DFT results

According to rev-vdW-DF2, the reaction TiF* → Ti* + F* on Al-terminated Al3Ti(110) has a Ti-F separation at the saddle point for the dissociating bond of 3.08 angstrom, a modulus of the imaginary harmonic frequency of the transition structure on a rigid slab of 156 1/cm, a total net Bader charge of the adsorbed species in the TS geometry of -0.41 e and a ZPE correction to the forward barrier of -0.02 eV.
At the rev-vdW-DF2 level, the reaction TiF4* → TiF3* + F* on Si-terminated C54-TiSi2(111) precovered with 8.8 Si per nm² (1.36 nm² cell) (remark: DFT didn't follow the whole path; the saddle is mainly another motion than the bond's breaking) shows a Ti-F separation at the saddle point for the dissociating bond of 3.92 angstrom, a modulus of the imaginary harmonic frequency of the transition structure on a rigid slab of 27 1/cm, a total net Bader charge of the adsorbed species in the TS geometry of -0.65 e and a ZPE correction to the forward barrier of -0.01 eV.
According to rev-vdW-DF2, the reaction TiF2* + H* → TiF* + HF* on Al-terminated γ-TiAl(110) (remark: the saddle is only one stage's, and another may be higher; DFT didn't follow the whole path) has a Ti-F separation at the saddle point for the dissociating bond of 2.95 angstrom, a transition-state F–H distance for the bond being formed of 0.95 angstrom, a modulus of the imaginary harmonic frequency of the transition structure on a rigid slab of 49 1/cm, a total net Bader charge of the adsorbed species in the TS geometry of 0.40 e and a ZPE correction to the forward barrier of 0.03 eV.
At the rev-vdW-DF2 level, TiNF₂* + H* → TiNF* + HF* on TiN(100) (N/Ti termination) (remark: freeing the products takes more than this barrier; a reactant or product has no intact minimum) shows a Ti-F separation at the saddle point for the dissociating bond of 3.23 angstrom, a transition-state F–H distance for the bond being formed of 0.99 angstrom, a modulus of the imaginary harmonic frequency of the transition structure on a rigid slab of 76 1/cm, a total net Bader charge of the adsorbed species in the TS geometry of -0.63 e and a ZPE correction to the forward barrier of 0.07 eV.